Calculations on Y2BiSbO6 (R3) with WC (remark: doubtful: it includes the strain energy of another functional's geometry) yield an energy of mixing ΔE_mix (reference states: YBiO3 and YSbO3, both in space group R3c) of 21.83 meV/atom.